r²SCAN predicts that a (511) slab of Pt1 Y4 Zn1 in No. 216 has a surface formation energy of 1.18 J m-2. r²SCAN predicts that a (001) slab of Sc2 Si2 Zn1 in No. 12 has a surface formation energy of 1.31 J m-2. r²SCAN predicts that the (110) surface of Sr3Ni4In4 in I-43m (no spin) has a surface formation energy of 0.82 J m-2. r²SCAN predicts that a (100) slab of Au5 Ca4 Ge3 in No. 8 has a surface formation energy of 0.78 J m-2. r²SCAN gives a (211) slab of Cu2 Sn1 Th2 in No. 127 a surface formation energy of 1.23 J m-2. GGA-PBEsol gives the (110) surface of KCo4Sb12 in Im-3 (no spin) a surface formation energy of 0.88 J m-2. r²SCAN predicts that the (101) surface of NaZn2GaTe4 in I-42m has a surface formation energy of 0.26 J m-2. r²SCAN predicts that a (111) slab of Be1 Cu2 Sn1 Te4 in No. 121 has a surface formation energy of 0.39 J m-2. r2SCAN+rVV10 gives a (100) slab of Al1 F5 Rb2 in No. 123 (remark: may be polar) a surface formation energy of 1.33 J m-2. r²SCAN gives a (023) slab of Gd2 O5 Zr1 in No. 63 a surface formation energy of 1.04 J m-2. r2SCAN+rVV10 predicts that a (001) slab of P1 Sb3 Sn2 Zn2 in No. 5 has a surface formation energy of 0.67 J m-2. r²SCAN predicts that the (210) surface of AgGaO2 in Pna21 has a surface formation energy of 1.02 J m-2. r²SCAN gives the (112) surface of Cs4PaO5 in I4 a surface formation energy of 0.30 J m-2. r2SCAN+rVV10 predicts that a (001) slab of Pb1 Se3 in No. 11 has a surface formation energy of 0.21 J m-2. r2SCAN+rVV10 predicts that a (221) slab of Cs2AgBiBr6 double perovskite has a surface formation energy of 0.28 J m-2. r²SCAN predicts that a (100) slab of Ag1 Ga1 Te3 Zn1 in No. 20 has a surface formation energy of 0.35 J m-2.